DFT results

[SCAN+rVV10] monoclinic PdPtSe2Te2 (Pc), I dopant on a Te site (next to 1 Pd, 2 Pt and 1 Se), 1/8 substitution: theoretical electronic gap between occupied and empty levels = 0.000 eV
[r2SCAN meta-GGA] orthorhombic RuScTa2(010) slab (Immm), 9.0 Å thick layer: WF = 4.43 eV